Simulation summary

HISS gives substitutional Te on the O site in quartz (SiO$_2$) [No. 154] (total spin moment of 2 μB in the +2 charge state and 1 μB in the +1 charge state, with a metastable structure in the +1 charge state) (remark: such barriers missed their lab check, and real ones can be far lower) a classical thermal barrier for hole capture from the 1D configuration-coordinate model, starting charge state +1 of 1.01 eV and an E$_b$ (Marcus), hole capture, q = +1 of 0.90 eV.